Simulation summary

Task: estimate the HSE result for ordered Sc₀.₂₅Ga₀.₅Al₀.₂₅N (Cm) (remark: doubtful: it includes the strain energy of another functional's geometry).
Answer: alloy formation enthalpy from the C2/m parent compounds Sc₃AlN₄ and Ga₃AlN₄ 5.192 meV atom⁻¹